We ran PET-MAD-S 1.6 (machine-learned potential) on a (001)-oriented Sr2Pd2In3 surface [C2/m, no. 12] (13.9 Å thick film) and found that its surface energy is 0.93 J/m².

When a (100)-oriented Sr2Ag2In surface [C2/c, no. 15] (10.3 Å thick film) is calculated with MS-B86bl (remark: doubtful: it includes the strain energy of another functional's geometry), the surface energy is 0.50 J/m².

We ran r²SCAN on a (101)-oriented Hf3Si2 surface [P4/mbm, no. 127] (6.4 Å thick film) and found that its surface energy is 2.50 J/m².

We ran MS-PBEl on a (10-11)-oriented Ir2PdSn4 surface [R-3m, no. 166] (10.8 Å thick film) (remark: doubtful: it includes the strain energy of another functional's geometry) and found that its surface energy is 0.99 J/m².